C4H4As8 (P21/c), at 4 GPa
functional: HSE12
computed VBM–CBM gap: 0.00 eV

Sn4Ge2S3Te3 (P2/m), at 3 GPa
functional: HSE06
computed VBM–CBM gap: 0.00 eV

tetragonal Cd2AlO4 (I4/mmm)
functional: vdW-DF
computed VBM–CBM gap: 0.00 eV

triclinic Al5P2AsSb2 (P1)
functional: HSE06
computed VBM–CBM gap: 1.40 eV

monoclinic MnAu8Cu2 (C2/m), ε_biax = -1.5% in the (100) plane
functional: PBEsol+DMFT
computed VBM–CBM gap: 0.00 eV

rhombohedral Cu3AuSn6 (R-3m), ε_[0001] = -1%, uniaxial
functional: HSE06
computed VBM–CBM gap: 0.00 eV

monoclinic Hg3BiI3 (Pm), ε_[010] = -4.5%, uniaxial
functional: r2SCAN+rVV10
computed VBM–CBM gap: 0.00 eV

tetragonal Li2MoTe4 (I-42m), under 1 GPa
functional: GW (G0W0@r2SCAN)
computed VBM–CBM gap: 0.89 eV

4H-metallic silver, -3% [0001] uniaxial strain, lateral dimensions fixed
functional: LDA
computed VBM–CBM gap: 0.00 eV
observed: unstrained Ag (phase not stated): band gap = 0 eV (a metal, no gap)

trigonal Na2SrSe2 (P-3m1)
functional: r2SCAN0
computed VBM–CBM gap: 4.34 eV

Sc6CSb (R-3)
functional: HISS
computed VBM–CBM gap: 0.00 eV

orthorhombic strontium tin oxide (Imma), (100) in-plane biaxial strain of +2%, no out-of-plane cell relaxation
functional: HSE06
computed VBM–CBM gap: 3.00 eV
observed: unstrained SrSnO3 (Pnma): band gap = 4.0 eV (approximate value)